1. CaGaH5 (space group P21), +3% biaxial strain in the (001) plane: SevenNet-l3i5 (machine-learned potential) lowest optical phonon at the zone centre (negative if imaginary) 65.43 cm⁻¹
2. MgV4AlC2 (space group P-6m2): GGA-PBEsol lowest optical phonon at the zone centre (negative if imaginary) 90.46 cm⁻¹, resistivity from phonons at 300 K (in the basal plane) 26.18 μΩ cm, resistivity from phonons at 300 K (along c) 84.26 μΩ cm, electron-phonon coupling constant λ 0.267, electrons' mean free path at 300 K 6.149 nm
3. CCl2F2 (space group Fdd2), at 6 GPa: r²SCAN+D3(BJ) lowest optical phonon at the zone centre (negative if imaginary) -29.59 cm⁻¹
4. In5Al3Sb8 (space group Cm): r²SCAN lowest optical phonon at the zone centre (negative if imaginary) 31.57 cm⁻¹
5. TaTi3Sb2P2 (space group P3m1), fixed ZrTi3Sb2P2 cell: PET-OMat-S (machine-learned potential) lowest optical phonon at the zone centre (negative if imaginary) 79.93 cm⁻¹
6. Cs2PtS2 (space group Immm): r²SCAN lowest optical phonon at the zone centre (negative if imaginary) 46.38 cm⁻¹, mean electronic relative permittivity 5.243, long-wavelength refractive index (mean over directions) 2.290
7. BaTiAs2 (space group P63/mmc), +3.6% biaxial strain in the (0001) plane: HSE lowest optical phonon at the zone centre (negative if imaginary) 64.19 cm⁻¹
8. Mg4ZnO5 (space group Immm), (010) biaxial strain, ε = -3%: GGA-PBEsol lowest optical phonon at the zone centre (negative if imaginary) 163.8 cm⁻¹, mean lattice thermal conductivity at 300 K 21.23 W/(m K), mean lattice thermal conductivity at 300 K with a single isotope of each element 22.09 W/(m K)
9. In4P3As (space group Pmm2): GGA-PBEsol lowest optical phonon at the zone centre (negative if imaginary) 52.15 cm⁻¹, mean lattice thermal conductivity at 300 K 35.00 W/(m K), mean lattice thermal conductivity at 300 K with a single isotope of each element 35.13 W/(m K)
10. CsRbLa2O4 (space group P-6m2), (0001) biaxial strain, ε = +3%: r²SCAN+D3(BJ) lowest optical phonon at the zone centre (negative if imaginary) 34.56 cm⁻¹, mean electronic relative permittivity 3.711, long-wavelength refractive index (mean over directions) 1.926, birefringence (extraordinary less ordinary index) -0.133
11. Co2AlGe2 (space group P-3m1): SevenNet-l3i5 (machine-learned potential) lowest optical phonon at the zone centre (negative if imaginary) 113.4 cm⁻¹
12. Sn4Se2STe (space group Cmmm), fixed Pb4Se2STe cell: SevenNet-l3i5 (machine-learned potential) lowest optical phonon at the zone centre (negative if imaginary) -86.90 cm⁻¹
13. PtAu2Al (space group I-4m2): EAM (force field) lowest optical phonon at the zone centre (negative if imaginary) 86.74 cm⁻¹
14. IrNi2Ge4 (space group R-3m): GGA-PBEsol lowest optical phonon at the zone centre (negative if imaginary) 73.58 cm⁻¹
15. IrSiGe (space group Pmn21): HSE lowest optical phonon at the zone centre (negative if imaginary) 70.85 cm⁻¹
16. VNbWC3 (space group I4mm): r²SCAN lowest optical phonon at the zone centre (negative if imaginary) 132.8 cm⁻¹
17. delta′-Ti2N, (001)-plane biaxial strain: +2%, cell clamped out of plane: GGA-PBEsol lowest optical phonon at the zone centre (negative if imaginary) 214.8 cm⁻¹
18. rutile VO2 (space group P42/mnm), uniaxially strained by +1% along [110]: r²SCAN lowest optical phonon at the zone centre (negative if imaginary) -283.6 cm⁻¹
19. Li2TeIBr5 (space group Cm): optB88-vdW lowest optical phonon at the zone centre (negative if imaginary) 59.09 cm⁻¹
20. GdScO3 (space group Pnma), -3% uniaxial strain along [001]: GGA-PBEsol lowest optical phonon at the zone centre (negative if imaginary) 84.29 cm⁻¹
21. Li2Ga2Se3Te (space group C2), (010) biaxial strain, ε = +1%: r²SCAN lowest optical phonon at the zone centre (negative if imaginary) 67.52 cm⁻¹, mean electronic relative permittivity 5.726, long-wavelength refractive index (mean over directions) 2.393
22. FePdPt2 (space group P4/mmm), +1.5% uniaxial strain along [110], other dimensions held: GGA-PBEsol lowest optical phonon at the zone centre (negative if imaginary) 102.3 cm⁻¹
23. Sr8RuPt3 (space group Pm-3m): r²SCAN lowest optical phonon at the zone centre (negative if imaginary) -34.06 cm⁻¹
24. Rb2PdHg2Cl8 (space group C2/m), +1.5% shear strain between [010] and [001]: r²SCAN lowest optical phonon at the zone centre (negative if imaginary) 20.19 cm⁻¹, mean electronic relative permittivity 3.193, long-wavelength refractive index (mean over directions) 1.787